First-principles data

compound  case  functional  remark  coverage-induced shift of the transition-state energy from its clean-surface value, both relative to the gas phase [eV]
N2H4* → NH2NH* + H* on Ru(0001) precovered with 1.3 hfac nm⁻²  1.59 nm² cell, hfac: hexafluoroacetylacetonate  RPBE//rev-vdW-DF2  the clean surface's cell may differ in width  -0.32
SiH2I2(ads) → SiH2I(ads) + I(ads) over I-precovered (5.1 per nm²) Co/Si-terminated CoSi(100)  1.17 nm² cell  r2SCAN+rVV10//rev-vdW-DF2  the same calculation in rev-vdW-DF2 missed its lab check on clean surfaces' barriers; the layer rearranges into a higher form than its reference, and a lower one may exist; the search may have missed a lower arrangement of the layer; only an estimate, as no saddle converged; the slab's lower magnetic state isn't used; it binds differently on the clean surface  3.45
the reaction AlH3(N(CH3)3)* → AlH2(N(CH3)3)* + H* on Al-terminated RuAl(100) precovered with 2.5 Me-amd per nm²  1.61 nm² cell, Me-amd: N,N'-dimethylacetamidinate  rev-vdW-DF2  this method missed its lab check on clean surfaces' barriers; the clean surface's cell may differ in width  0.43
surface step H2* → 2 H* over mixed Al/Sc-terminated Al3Sc(111) carrying 8.6 CH3 per nm²  1.16 nm² cell  optB88-vdW//rev-vdW-DF2  the same calculation in rev-vdW-DF2 missed its lab check on clean surfaces' barriers; it binds differently on the clean surface  0.32
elementary step SiH2Cl2* → SiHCl2* + H* on the Si termination of TaSi2(10-12) at 15.7 nm⁻² F precoverage  1.53 nm² cell  optB88-vdW//rev-vdW-DF2  the same calculation in rev-vdW-DF2 missed its lab check on clean surfaces' barriers; the layer has a lower arrangement that the search missed; the surface itself rearranges; counts from the reactant's rearranged layer; the search may have missed a lower arrangement of the layer; may include a further rebuilding of the surface; it binds differently on the clean surface  1.97
Ir(CH2CHCH2)3* → Ir(CH2CHCH2)2(CH2CCH2)* + H* on Ir(211) precovered with 7.7 CO/nm²  1.82 nm² cell  RPBE//rev-vdW-DF2  -  4.15
the reaction H2O* → OH* + H* on Rh(111) precovered with 1.3 hfac per nm²  1.57 nm² cell, hfac: hexafluoroacetylacetonate  r2SCAN+rVV10//rev-vdW-DF2  the same calculation in rev-vdW-DF2 missed its lab check on clean surfaces' barriers; the slab's lower magnetic state isn't used; the clean surface's cell may differ in width  -0.19
SiH2Cl2* → SiHCl2* + H* elementary reaction on Si-terminated CoSi2 ((111) facet) with 3.4 ethylcyclopentadienyl groups per nm² preadsorbed  1.49 nm² cell  RPBE//rev-vdW-DF2  the layer has a lower arrangement that the search missed; the barrier may be too high, as the path starts above the reactants' lowest state; DFT didn't follow the whole path; the clean surface's cell may differ in width; the clean surface's value is doubtful  0.52